Calculations on a Ga atom (bonded to 4 O and 1 H; to 5 O without the defect; 1.78 Å from the defect) at an O vacancy holding two H (charge +2; as one H on metal and a hydroxyl; the missing O was bonded to 3 Ga; nearest metals Ga at 1.8 Å, Ga at 1.8 Å, Ga at 2.6 Å, Ga at 3.1 Å and Ga at 3.5 Å) in Ga2O3 in the amorphous phase with HSE06 on r2SCAN geometries (remark: such values missed their lab check; a learned potential made the glass) yield a C_Q(⁷¹Ga) of -12.3 MHz.
Calculations on a Ga atom (bonded to 5 O at 1.89 to 2.06 Å) in a-InGaZnO4 cooled at a rate of 270 × 10¹² K/s (melt-quench model no. 2, without defects) with HSE06 on r2SCAN geometries (remark: such values missed their lab check; a learned potential made the glass) yield a C_Q(⁷¹Ga) of -21.7 MHz.